Computed values

## AlVW [Cmcm, no. 63]
r2SCAN+SOC results
calculated band-gap energy: 0.0 eV

## AlCdInSe3Te [P1, no. 1]
vdW-DF3-opt2 results
calculated band-gap energy: 1.0 eV